DFT results

At the r2SCAN+rVV10 level, CuNi2GeTe8 (P-3m1) shows a K0 of 58 GPa.

At the r2SCAN+rVV10 level, Ni2IrPt2AgAu (Cmmm) shows a K0 of 217 GPa.

At the DFT (r2SCAN) level, wurtzite-stannite Cu2CdGeS4 (Pmn21) shows a K0 of 76 GPa.

According to DFT (r2SCAN), Cs3Cu3P2 (R-3m) has a K0 of 24 GPa.

According to DFT (r2SCAN), HfTe (P-6m2) has a K0 of 108 GPa.

At the DFT (r2SCAN) level, PbZn16Hf15O48 (R3) shows a K0 of 181 GPa.

At the DFT (r2SCAN) level, La3InO6 (Ia-3) shows a K0 of 122 GPa.

According to DFT (r2SCAN), Ti3V2Re4Pd (P4/mmm) has a K0 of 247 GPa.

According to DFT (r2SCAN), LiCa2Mg2AlN4 (C2/m) has a K0 of 112 GPa.

According to DFT (r2SCAN), RaIrAl4 (Pmma) has a K0 of 60 GPa.

According to r2SCAN+rVV10, Mg2GaAlAs2Te2 (Pm) has a K0 of 53 GPa.

According to DFT (r2SCAN), LiBaAlAs2 (Fddd) has a K0 of 44 GPa.

At the DFT (r2SCAN) level, Mn6Sn2C (Fm-3m) shows a K0 of 88 GPa.

At the DFT (r2SCAN) level, Ge6SiO8 (F-43m) shows a K0 of 44 GPa.

According to r2SCAN+U, BiMnO(PO4) (P21/c) has a K0 of 80 GPa.

At the DFT (r2SCAN) level, ZrPdSn (F-43m) shows a K0 of 129 GPa.

At the DFT (r2SCAN) level, NiTlBi2 (Pnma) shows a K0 of 25 GPa.

At the r2SCAN+rVV10 level, As6S5 (P1) shows a K0 of 12 GPa.

At the DFT (r2SCAN) level, Fe5SiN6 (C2) shows a K0 of 179 GPa.

According to DFT (r2SCAN), K4Li2Ba3Mg3H18 (P-3m1) has a K0 of 28 GPa.

At the DFT (r2SCAN) level, Ca3Pd15Bi2 (P-6m2) shows a K0 of 122 GPa.

According to r2SCAN+rVV10, Cs2SrSb4O12 (R-3) has a K0 of 49 GPa.

At the r2SCAN+U level, Ba16V7MoF48 (P-1) shows a K0 of 38 GPa.

According to r2SCAN+rVV10, Ga2SnBi2 (I4/mmm) has a K0 of 55 GPa.